Computed values

A Cu substitutional on Cr (CuCr) in AlMn3Cr2 in #123 (site fraction 1/8) was studied in r2SCAN (remark: doubtful), where its lattice constant a equals 3.071 Å, its lattice constant c equals 8.997 Å and its change in volume per atom equals 26.05 %. AlGaInN3 in #9 was studied in PBEsol, where its shear modulus (Hill average) equals 89.84 GPa, its Young's modulus (Hill average) equals 230.0 GPa, its Poisson's ratio (Hill average) equals 0.280 and its Vickers hardness (empirical estimate) equals 13.57 GPa. ReMnK2F12 in #166 was studied in PBEsol, where its largest spin moment on one atom equals 2.578 μB and its energy of mixing from KReF6 and KMnF6 in the R-3m structure equals -65.34 meV/atom. Within TASK, an As substitutional on Ru (AsRu) in B2 RuSi (site fraction 1/16) is found to have a density of states within about 0.4 eV of the Fermi level of 0.191 states/eV per atom. Within PBEsol+D3(BJ), the (100) surface of SnGe4C in I-4m2 (7.6 Å film, hydrogen-capped) is found to have a density of states within about 0.2 eV of the Fermi level of 0.057 states/eV per atom. The (100) surface plane of PtY5Se4 in #139 (film 8.0 angstroms in thickness) was studied in r2SCAN+D3(BJ), where its work function equals 3.1 eV. A slab cut parallel to the (11-20) plane of Cu2AgRu (~8 Å thick, outermost Ag replaced by Mg) was studied in LDA, where its density of states within about 0.2 eV of the Fermi level equals 0.805 states/eV per atom, its spin polarisation near the Fermi level equals 0.79 % and its largest spin moment on one atom equals 0.145 μB. Within N12, V5B2P in I4/mcm is found to have a density of states within about 0.4 eV of the Fermi level of 0.407 states/eV per atom. Cd5STe4 in #8 was studied in HSE06, where its calculated band gap equals 1.1 eV. A nanosheet of ZnLiCl3 in #36 (2L) was studied in LDA, where its ionization energy equals 7.9 eV. Within r2SCAN+D3(BJ), a sheet of Zr2Pt3Se10 in C2/m (1 layer) is found to have a mean distance to the nearest neighbour of 2.560 Å, a height between the outermost atoms of 3.369 Å, a lattice constant a of 3.735 Å and a lattice constant b of 31.31 Å. Neutral interstitial H (H_i) in AlCuV in #107 (periodic cell with 27 atoms) was studied in HSE06, where its density of states within about 0.4 eV of the Fermi level equals 0.372 states/eV per atom. Within LDA, a neutral Te vacancy defect (VTe) in Sc5Ge2Te2 in #64 (periodic cell with 36 atoms) is found to have a density of states within about 0.4 eV of the Fermi level of 0.916 states/eV per atom. Within HSE06, the (0001) surface of V3N2 in R-3c (7.1 Å film) (remark: doubtful: it includes the strain energy of another functional's geometry) is found to have a surface energy of 2.8 J/m². Within SevenNet-0 (machine-learned potential), the (010) surface of In2O3 in Pbcn (11.1 Å film) is found to have a surface energy of 1.1 J/m². Within r2SCAN+rVV10, a W substitutional on Mo (W_Mo) in CrMo2VN4 in #187 (site fraction 1/8) is found to have a substitution energy of 0.4 eV. An Al substitutional on Si (AlSi) in Cs2SiF6 in #225 (site fraction 1/4) was studied in r2SCAN, where its net spin moment of the cell equals 1 μB and its largest spin moment on one atom equals 0.146 μB. Al3Ti2 in #139 was studied in HSE06 (remark: doubtful: it includes the strain energy of another functional's geometry), where its formation energy equals -0.1 eV per atom. A Se substitutional on O (SeO) (site 3 of 4) in BaTeO4 in #14 (site fraction 1/32) was studied in r2SCAN+D3(BJ)-ATM (remark: doubtful: it includes the strain energy of another functional's geometry), where its substitution energy equals 3.3 eV. Ni4Pd3Co2 in #12 was studied in PET-OMat-S (machine-learned potential), where its volume equals 12 Å³ per atom. Within HSE06, a Ni substitutional on Si (NiSi) (site 2 of 3) in beta′-Mg9Si5 (site fraction 1/10) is found to have a substitution energy of 0.7 eV. Within PBEsol, a (11-20) film of Ba6Pd2Zn (about 8 Å thick (on the ordered crystal's own axes)) is found to have a density of states within about 0.2 eV of the Fermi level of 0.908 states/eV per atom. A neutral Hf-on-Nb antisite defect (HfNb) in NbHf2TiC4 in #160 (32-atom cell, chemical potentials of the pure elements) was studied in r2SCAN+SOC (remark: doubtful: it includes the strain energy of another functional's geometry), where its formation energy equals -0.8 eV. Within PET-MAD-S 1.6+D3(BJ) (machine-learned potential), the (110) surface plane of HfFr4Te4 in #121 (film 21.9 angstroms in thickness) is found to have a surface energy of 0.3 J/m². Within PET-OMat-S (machine-learned potential), a Tl substitutional on In (TlIn) in GaInCo2Ir2Hf2 in #115 (site fraction 1/4) is found to have a substitution energy of 1.2 eV. Within rVV10, a neutral S vacancy defect (VS) (2-fold site) in Sb2S2Se in #12 (30-atom cell, chemical potentials of the pure elements) is found to have a formation energy of 1.5 eV. NiPtCo2Fe6 in #99 was studied in PBEsol, where its bulk modulus equals 213 GPa. Within PBEsol, Ga2SeSTe in #9 is found to have a transverse speed of sound in a polycrystal of 1.960 km/s and an elastic Debye temperature of 216.2 K. The (010) surface of MgPb2Sn2Se5 in Imm2 (12.0 Å film) was studied in r2SCAN, where its surface energy equals 0.1 J/m². A neutral Bi vacancy in BaCuBiTe3 in P-1 (36-atom cell) was studied in PBEsol (remark: doubtful), where its net spin moment of the cell equals 0.195 μB and its largest spin moment on one atom equals 0.022 μB. Within HSE06, an Y substitutional on Sc (YSc) (site 3 of 3) in AlSc5N6 in #164 (site fraction 1/20) is found to have a calculated widest gap near the Fermi level of 1.089 eV and a calculated gap between filled and empty levels of 1.089 eV. The (010) surface plane of Ni2Ta2GeSi in #26 (film 21.2 angstroms in thickness) was studied in MS-B86bl, where its work function equals 4.2 eV.